DFT-HSE06 predicts that Cs₂PdS (space group Cmcm) has a computed direct band gap of 1.33 eV.
DFT-HSE06 predicts that KSrCaNF₂ (space group P3m1) has a computed bandgap of 2.54 eV.
DFT-HSE06 gives TiSi₁₁N₁₆ (space group Pm) a computed bandgap of 3.46 eV.
DFT-r2SCAN gives Ta₂Nb₃Ni₁₇TlSb₂ (space group P4/mmm) an elongation of the crystal's equilibrium form of 1, a flatness of the crystal's equilibrium form of 7.14, a Wulff area ratio A_{hkl}/A_total for the dominant form of 79 %, a surface energy weighted by Wulff facet area fractions of 0.66 J/m2, a formation energy of a 5 nm nanoparticle of -0.104 eV atom⁻¹ and a Wulff shape sphericity Ψ of 0.53.
r2SCAN+rVV10 predicts that the (100) surface plane of GeSi (space group Pnma) has an E_vac − E_VBM of 4.95 eV.
DFT-r2SCAN predicts that YAlAs₂ (space group P3m1) has a ΔHf of -0.96 eV atom⁻¹.
DFT-r2SCAN gives Ag₃CrF₆ (space group R3̄) a ρ of 5.90 g/cm^3 and a cohesive energy of 3.70 eV atom⁻¹.
DFT-r2SCAN gives K₃PtO₄ (space group Pnnm) a ρ of 3.98 g/cm^3, an energy relative to the most stable decomposition products of 68 meV per atom and a cohesive energy of 3.62 eV atom⁻¹.
r2SCAN+U predicts that barium indate (space group Pbam) has a ρ of 6.59 g/cm^3 and an energy relative to the most stable decomposition products of 17 meV per atom.
DFT-r2SCAN gives the (101̄4) surface plane of HfNbC₂ (space group R3̄m) a WF of 3.57 eV.
DFT-r2SCAN gives Sn₃GeO₈ (space group C2/c) a ΔHf of -1.82 eV atom⁻¹.
DFT-r2SCAN predicts that IrCuGa2 (space group Cmme) has an atomic volume of 13.6 Å3/atom.
DFT-r2SCAN gives the (130) surface plane of Pt₂CuB (space group Cmcm) (slab: large) a r2SCAN-calculated adsorption energy E_ads for H₂O of -0.64 eV, a r2SCAN-calculated adsorption energy E_ads for NH₃ of -1.39 eV and a r2SCAN adsorption energy difference (H₂O minus NH₃) of 0.74 eV.
DFT-r2SCAN predicts that Na₃B₃C₂₀ (space group Pm3̄n) has a magnetic moment per atom of 0.00 μ_B/atom.
DFT-r2SCAN gives Ag₅CuV₂O₈ (space group P1) a modulus of elasticity in shear of 16 GPa and a Young modulus of 44 GPa.
DFT-r2SCAN predicts that sodium tetratitanate (space group C2/m) has a bulk elastic modulus of 114 GPa.
DFT-HSE06 predicts that In₃RhO₆ (space group Ia3̄) has a computed bandgap of 2.27 eV.
DFT-r2SCAN gives La₂YO₃ (space group P3̄m1) a modulus of elasticity in shear of 72 GPa and a Young modulus of 182 GPa.
DFT-r2SCAN predicts that Zr₆AlN (space group R3̄) has a bulk elastic modulus of 112 GPa.
DFT-r2SCAN predicts that HfIr₅Ga₂ (space group P4/mmm) has a modulus of elasticity in shear of 140 GPa and a Young modulus of 359 GPa.
r2SCAN+rVV10 predicts that La₂CuN₃ (space group Immm) has a ρ of 7.12 g/cm^3, a cohesive energy of 5.45 eV atom⁻¹ and a density of states at the Fermi level of 0.481 per eV per atom.
RPBE predicts that the (001) surface of Ti3Al2Si4 (space group Amm2) has a hydrogen adsorption energy calculated with the RPBE functional of 0.24 eV.
r2SCAN+DMFT at 600 K with a fixed double counting, paramagnetic predicts that dimanganese antimonide (space group F4̄3m) (double counting: fixed, kelvin: 600) has a paramagnetic DMFT band gap of 0.0 eV, a largest long-lived local moment of the paramagnet along a single axis from dynamical mean-field theory of 3.63 μB and a largest instantaneous local magnetic moment along one axis from DMFT of 3.78 μB.
DFT-r2SCAN predicts that Ti₄Au₄N₃ (space group P6̄m2) has a magnetic moment per atom of 0.00 μ_B/atom.
DFT-r2SCAN predicts that Ir₉O (space group C2/m) has a ρ of 21.02 g/cm^3, an energy relative to the most stable decomposition products of 236 meV per atom, a cohesive energy of 6.60 eV atom⁻¹ and a density of states at the Fermi level of 0.86 per eV per atom.
r2SCAN+U gives vanadium monoxide (space group Cmcm) a bulk elastic modulus of 183 GPa.
DFT-r2SCAN gives the (011) surface plane of Ir₃In₆Te (space group Fmm2) a surface energy per unit area of 0.96 J/m2.
DFT-HSE06 predicts that GdBi₁₅Te₁₅Se₁₆S (space group P1) has a computed bandgap of 0.42 eV.
DFT-r2SCAN predicts that LaPd6Sn (space group Fm-3m) has a magnetic moment per atom of 0.00 μ_B/atom.
DFT-r2SCAN gives the (153̄) surface plane of Na₅Ta₁₂N₂₀ (space group C2/m) a WF of 3.07 eV.
r2SCAN+rVV10 predicts that Ba₂CaB₂N₄ (space group C2/m) has a ΔHf of -1.33 eV atom⁻¹.
DFT-r2SCAN gives the (112̄0) surface plane of MgNi₂Ge₂ (space group P3̄m1) (remark: on (11−20), next to Ni) a r2SCAN transition-state energy for H₂ dissociation of 0.13 eV.